Q: What does DFT (r2SCAN) give for Co1 Sc1 Zn1 (space group #74)?
A: The first-shell Co bond distance (max.) is 2.969 Å.

Task: estimate the r2SCAN+D3(BJ) result for Re3 S4 Se4 Ti1 (space group #156).
Answer: density of states N(E) averaged over approximately E_F ± 0.4 eV 0.732 states/eV per atom

Task: estimate the HSE06+D3(BJ) result for La2 Mg1 Te4 (space group #166).
Answer: calculated electronic band gap 1.89 eV

Q: What does hybrid DFT (HSE06) give for PbCuO2 (space group Cmmm)?
A: The min. optical phonon freq. at Γ (imag. as negative) is -93.76 cm-1.

Task: estimate the DFT (r2SCAN) result for Ca1 Ga3 Zn1 (space group #119).
Answer: formation enthalpy -0.44 eV atom⁻¹

Task: estimate the DFT-PBEsol result for W2C (space group P-31m) (-1% biaxial strain in the (11-20) plane).
Answer: calculated electronic band gap 0.00 eV
When unstrained W2C (orthorhombic, Pbcn) is measured, the band gap is 0 eV (metallic, no gap).

Task: estimate the DFT-PBEsol result for CoPd5 (space group P-6m2) (+1.6% biaxial strain in the (0001) plane, other dimensions held) (remark: doubtful).
Answer: MAE (positive for easy axis) 0.078 meV atom⁻¹ and E_MCA/V (easy axis positive) 0.862 MJ/m³

Task: estimate the DFT-PBEsol result for S1 Se1 Sn1 Zn1 (space group #10).
Answer: calculated electronic band gap 0.00 eV

Q: What does DFT-PBEsol give for Ti6CrCo5 (space group Cmmm)?
A: The net spin moment is 0.17 μB/atom.

Q: What does DFT (r2SCAN) give for Al3 As4 In2 Sb1 (space group #44)?
A: The formation enthalpy is -0.45 eV atom⁻¹.

Task: estimate the hybrid DFT (HSE06) result for CsKI2O6 (space group Pm).
Answer: cell parameter a 4.584 Å, b-axis lattice constant 6.484 Å, unit-cell edge length c 6.577 Å, ρ 4.434 g/cm^3, mean NN distance 2.051 Å and β (conventional cell) 91.52 deg

Task: estimate the r2SCAN+rVV10 result for Se4 Sn2 Ta1 Te2 (space group #156).
Answer: density of states N(E) averaged over approximately E_F ± 0.2 eV 0.451 states/eV per atom

Task: estimate the r2SCAN+D3(BJ) result for CsGeSbBr6 (space group P312) (remark: doubtful: it includes the strain energy of another functional's geometry).
Answer: formation enthalpy -1.13 eV atom⁻¹

Task: estimate the PET-MAD-S 1.6+D3(BJ) (machine-learned potential) result for Ca1 P2 Se3 Sr1 Te3 (space group #1).
Answer: mean atomic volume 30.4 Å³/atom

Q: What does PBEsol+DMFT give for MoMnIrGe (space group F-43m)?
A: The largest long-lived d-shell local moment in the paramagnetic state is 2.737 μB and the maximum short-time (τ = 0) d-shell moment is 3.063 μB.

Task: estimate the DD-RSH-CAM result for C7H3ClN2O2 (space group P-1) (-0.8% uniaxial strain along [010]).
Answer: calculated direct band gap 5.830 eV

Task: estimate the GFN1-xTB (tight binding) result for C4 Si3 Ta1 (space group #38) (P = 12 GPa).
Answer: mean atomic volume 11.2 Å³/atom

Q: What does DFT (r2SCAN) give for S3 Se4 Zn7 (space group #44)?
A: The first-shell Se bond distance (max.) is 2.450 Å.

Task: estimate the DFT (r2SCAN) result for Sn1 Ta1 (space group #194).
Answer: density of states N(E) averaged over approximately E_F ± 0.2 eV 1.086 states/eV per atom

Q: What does DFT (r2SCAN) give for SrS3 (space group Aea2) (-1.2% biaxial strain in the (001) plane) (remark: doubtful: two programs disagree under PBEsol)?
A: The effective mass of electrons is 0.79 m₀.

Q: What does EAM (force field) give for Co2CuAl4 (space group I4/mmm) (remark: without LO-TO splitting)?
A: The highest optical phonon frequency at Γ is 292 cm-1.

Q: What does DFT-PBEsol give for TiAgNiGa (space group F-43m)?
A: The mean atomic volume is 14.2 Å³/atom.

Q: What does PET-OMAD-S (machine-learned potential) give for CaCu2Se2 (space group P-3m1)?
A: The polycrystalline shear modulus in the Voigt-Reuss-Hill approximation is 17.62 GPa, the Young's modulus E in the Hill approximation is 48.74 GPa, the elastic modulus C11 is 121.7 GPa, the elastic modulus C12 is 50.73 GPa, the elastic modulus C13 is 41.88 GPa and the elastic modulus C33 is 114.8 GPa.

Task: estimate the hybrid DFT (HSE06) result for ScGa3Al3N7 (space group Cm).
Answer: calculated electronic band gap 4.00 eV